Within ωB97X-D3(BJ), the encounter complex in the gas-phase protolytic reaction of Ta(CH₃)Cl₂F₂ with HF yielding TaCl₂F₃ and CH₄ (calculated as a singlet) is found to have a Ta-C distance (bond that the reaction breaks) of 2.13 Å, a Ta-C Mayer bond order (bond that the reaction breaks) of 1.08, a H-F distance (bond that the reaction breaks) of 0.95 Å, a H-F Mayer bond order (bond that the reaction breaks) of 0.86, a Ta-F distance (bond that the reaction forms) of 2.42 Å and a Ta-F Mayer bond order (bond that the reaction forms) of 0.23.